Computed values

hexagonal AgLi [P-6m2, hexagonal]; GGA-PBEsol; ρ(300 K): 6.1 μΩ·cm